Calculated properties

At the HISS level, Ca1 Cr4 Mn1 Se8 (F-43m) (uniaxially strained by +1% along [111], zero transverse strain) shows a theoretical energy gap of 1.59 eV.
According to DD-RSH-CAM, Cs2 I4 Se1 (I4/mmm) ((001)-plane biaxial strain: -3%) has a theoretical energy gap of 3.39 eV.
At the LDA level, Ba2HfO4 (Pbam) shows a theoretical energy gap of 2.84 eV.
At the PBEsol+DMFT level, Ti2AgIn (P4/mmm) shows a theoretical energy gap of 0.00 eV.
According to HSE06, Be2 Cd2 S3 Se1 (Pm) has a theoretical energy gap of 3.04 eV.
At the LDA level, PbRu2O6 (P-31m) shows a theoretical energy gap of 0.00 eV.
At the LDA level, Hg1 I1 O2 Sb1 (P21/m) shows a theoretical energy gap of 1.18 eV.
According to HSE06, Ba1 F6 Si1 (Fm-3m) ((001)-plane biaxial strain: +4.5%) has a theoretical energy gap of 8.59 eV.